## nitrogen substituting for oxygen in amorphous InGaZnO$_{4}$ generated with a cooling rate of 3 K/ps, charge state -1, nitride ion, bond lengths N–Ga 1.84 Å and N–Zn 1.92, 1.96 and 1.97 Å
r2SCAN results
remark: a learned potential made the glass
highest harmonic wavenumber of the defect's atoms, with the host held: 740 cm-1
Bader charge of that N: -1.56 e